Calculated properties

With r²SCAN, we obtain for orthorhombic Co<sub>4</sub>LaRu in No. 65 a shear modulus of 46 GPa and a Young's modulus E of 125 GPa.